Computed values

Interstitial Ar diffusion in Ni2Al3 [No. 164] (maximum over directions in the (001) plane, p(Ar) = 1 bar, assuming infinite dilution and no compound formation) was studied in r2SCAN + harmonic transition-state theory (remark: not checked against measurements; one saddle of the network is mostly a move of host atoms, with an assumed prefactor; reaching this path from the most stable site may cost more), where its log10 P (permeability in atoms/m/s, T = 100 °C) equals -92.3, its log10 P (permeability in atoms/m/s, T = 400 °C) equals -44.4 and its log10 P (permeability in atoms/m/s, T = 800 °C) equals -22.1. Within r2SCAN, an extra Y atom in hydrogenated amorphous silicon carbonitride (SiCN:H) with 21% H (charge +3, Fermi level at mid-gap, mean over cells' lowest sites) (remark: not checked against measurements; the glass is a bond-switching model; the guest binds to a flaw of the glass in some cells; the glass settled further in some cells) is found to have an incorporation energy with respect to bulk Y of -0.36 eV and a solution energy with a gas-phase Y atom as reference of -4.47 eV. The etch step (*Si)2(*SiH)SnH + H(g) → (*Si)(*SiH)SnH2 + *Si• (H• breaking the Sn-Si back bond, from the Sn side; Sn in place of the reacting Si atom) on Si(100)-(2×1), with one H on each dimer atom (1.18 nm² cell) was studied in r2SCAN+rVV10, where its new Sn-H bond length in the product equals 1.74 Å. Within harmonic transition-state theory on rev-vdW-DF2, CoCl2* dissociation to CoCl* and Cl* on the Co/Si-terminated CoSi(100) surface at a preadsorbed CH3 coverage of 6.8 nm⁻² (cell cross-section 1.17 nm^2) (remark: this method missed its lab check on clean surfaces' barriers; the layer rearranges into a higher form than its reference, and a lower one may exist; the barrier may be too high, as the path starts above the reactants' lowest state) is found to have a log10(k1/s⁻¹), forward step, T = 200 °C of 5.5, a log10(k1/s⁻¹), forward step, T = 300 °C of 6.9, a log10(k1/s⁻¹), forward step, T = 400 °C of 7.8 and a log10 kb (s⁻¹ per site, unit coverages) at 300 °C of 4.9.